First-principles data

Compound & Symmetry & System & Functional & Remark & Result & experiment \\
\hline
beta-BeO & - & -1% uniaxial strain along [100] & r2SCANh & - & calculated lowest direct band-gap energy E_dir 9.133 eV & unstrained BeO (P63mc): band gap = 10.6 eV \\
HfGaIr2 & #225 & - & HSE03 & - & calculated bandgap energy 0.00 eV & - \\
Fe2Ru4InGa & #123 & - & SevenNet-l3i5 (machine-learned potential) & - & atomic volume 14.4 Å^3/atom & - \\
RhAgIr6 & #123 & - & r2SCAN-L & - & density of states within about 0.2 eV of the Fermi energy 1.343 states/eV per atom & - \\
FeCoPd6 & #123 & -2.25% biaxial strain in the (001) plane & r2SCAN & - & atomic volume 14.1 Å^3/atom & - \\
C12H10Cl2ZnN2O4 & #2 & +1.5% uniaxial strain along [100] & HSE06+D3 & - & calculated lowest direct band-gap energy E_dir 3.994 eV; strain energy per atom 0.121 meV per atom; stress along the uniaxial loading direction (positive for tension) 0.424 GPa & - \\
Ti3Ni5 & Cmmm & - & PBEsol & - & density of states within about 0.2 eV of the Fermi energy 1.011 states/eV per atom & - \\
CoNi3Cu4 & #139 & at 15 GPa & GAM & - & net spin moment 0.34 μ_B/atom & - \\
CH4N2O & #62 & - & r2SCAN+D3(BJ) & - & atomic volume 7.9 Å^3/atom & - \\
Na2PtS2 & #71 & -0.8% uniaxial strain along [010] & r2SCAN & - & calculated lowest direct band-gap energy E_dir 1.800 eV & - \\
WSi2 & #62 & +1.6% biaxial strain in the (001) plane, other dimensions held & mBEEF & - & density of states within about 0.4 eV of the Fermi energy 0.099 states/eV per atom & - \\
BiVO4 & #63 & - & DD-r2SCANH & - & onset energy of strong light absorption (abs. coeff. 10/μm) 4.247 eV; R(589 nm) 13.73 %; index of refraction n for 589 nm light 2.178; extinction coefficient κ (λ = 589 nm) 0.000; index of refraction n for 193 nm light 2.638; extinction coefficient κ (λ = 193 nm) 1.191 & BiVO4 (phase not stated): refractive index = 2.45 (single crystal, at 670 nm, mean refractive index) \\
KAu3S2 & #166 & - & MACE-MPA-0 (machine-learned potential) & - & atomic volume 22.7 Å^3/atom & - \\
TiV3C2N2 & #187 & - & RPA@PBEsol & doubtful: it includes the strain energy of another functional's geometry & enthalpy of formation -0.69 eV/atom & - \\
Mg7MnO8 & #123 & -0.5% uniaxial strain along [110] & rigid-ion Morse (force field) & - & atomic volume 9.7 Å^3/atom & - \\
Sc5PdGe4 & #123 & - & r2SCAN & - & atomic volume 18.6 Å^3/atom & - \\